DFT results

## [CoCl(H2O)5]⁺ in aqueous solution, octahedral, spin multiplicity 4
ωB97M-V/SMD//B3LYP-D4 with no outer waters results
HOMO energy: -9.648 eV
LUMO energy (may be a diffuse state): 0.433 eV
solvation energy ΔE_solv in implicit solvent: -370.1 kJ/mol
molecular dipole moment referenced to the center of mass: 12.44 D

## amorphous Ga-Zn oxide (Ga:Zn = 2:1), O atom (bonded to 2 Ga and 2 Zn; 3.77 Å from the defect) at interstitial H (charge +1; as a hydroxyl; nearest metals Ga at 2.4 Å, Zn at 2.5 Å, Zn at 2.5 Å, Ga at 2.7 Å and Ga at 2.8 Å)
LAK on r2SCAN geometries results
remark: such values missed their lab check; a learned potential made the glass; the sign means little, as η is near 1
electric quadrupole coupling constant C_Q of the O-17 nucleus: -2.25 MHz